DFT results

We ran PBEsol on ordered Sc₀.₂In₀.₆Ga₀.₂N (space group R3m) (-2.25% biaxial strain in the (0001) plane) (remark: without LO-TO splitting) and found that its highest-frequency Γ mode without LO–TO splitting is 692 1/cm.
We ran LAK on Y₂ZnIn (space group P4/mmm) (+2.4% uniaxial strain along [001], other dimensions held) and found that its DOS within ~0.2 eV of EF is 0.629 states/eV per atom, its average vF is 4.024 10⁵ m/s, its ΔE vs. the undeformed cell is 3.062 meV per atom and its axial stress under uniaxial loading (tensile positive) is 2.016 GPa.
When GaNbO₄ (gallium orthoniobate) (space group F4̄3m) (+0.75% uniaxial strain along [110]) is calculated with r2SCAN, the computed smallest valence-to-conduction band gap at the same k-point is 5.622 eV.
We ran MACE-MPA-0 (machine-learned potential) on AgZnSbO₄ (space group I4̄) and found that its cell volume per atom is 17.6 Å^3/atom.
When Ti₄ZrMo₃C₄ (space group R3m) is calculated with r2SCAN+SOC, the cell volume per atom is 13.3 Å^3/atom.
We ran LDA on SnGe5 (space group P3m1) (at 4.5 GPa) (remark: without LO-TO splitting) and found that its highest-frequency Γ mode without LO–TO splitting is 301 1/cm.
We ran optB88-vdW on ordered PbS₀.₂₅Se₀.₅Te₀.₂₅ (space group C2/m) and found that its cell volume per atom is 31.2 Å^3/atom.
When SrCu2O3 (space group Pmmn) (-0.5% uniaxial strain along [001]) is calculated with optB86b-vdW, the DOS within ~0.4 eV of EF is 0.302 states/eV per atom.
When WAl₂ (space group Cmcm) (at 1.5 GPa) is calculated with r2SCAN+rVV10+SOC, the cell volume per atom is 14.8 Å^3/atom.
We ran PBEsol on ordered ZnSe₀.₈Te₀.₂ (space group R3m) and found that its cell volume per atom is 23.4 Å^3/atom.
When WTiRh₆ (space group P6̄m2) is calculated with r2SCAN+SOC, the computed band gap is 0.00 eV.
When Na2YKI5Br (space group P1) (on the lattice of Na2YAgI5Br) is calculated with PET-OMat-S (machine-learned potential) (remark: without LO-TO splitting), the highest-frequency Γ mode without LO–TO splitting is 180 1/cm.
We ran PBEsol on HfScCu (space group I4mm) (on the lattice of HfTiCu) and found that its DOS within ~0.2 eV of EF is 1.266 states/eV per atom, its average vF is 2.247 10⁵ m/s, its direction-averaged Drude plasma frequency is 3.629 eV, its ωp (basal plane) is 4.132 eV, its Drude ħω_p (c-axis component) is 2.318 eV and its ρ0λ averaged over transport directions is 10.58 10⁻¹⁶ Ω m².
We ran PBEsol on LiGaSTe (space group Cc) and found that its static dielectric constant κ is 9.6.
We ran SevenNet-0 (machine-learned potential) on KPO₃ (potassium metaphosphate) (space group R3m) and found that its incompressibility is 11 GPa.
When CV₂ (space group P3̄m1) is calculated with MACE-MPA-0 (machine-learned potential) (remark: without LO-TO splitting), the highest-frequency Γ mode without LO–TO splitting is 558 1/cm.